{"compound": "gas-phase reaction e + MoF₂(OH) → MoF(OH) + F⁺ + 2e", "method": "ωB97M-V//ωB97X-D3(BJ)", "remark": "not checked against measurements", "reaction threshold energy from thermochemistry at 0 K [eV]": 22.94}
{"compound": "Rh(allyl)(g) + e⁻ → Rh(g) + allyl⁻(g)", "method": "B2GP-PLYP-D3(BJ)//ωB97X-D3(BJ)", "remark": "not checked against measurements; a ground state's spin is unsure; an atom's spin-orbit lowering may be too small", "reaction threshold energy from thermochemistry at 0 K [eV]": 2.83}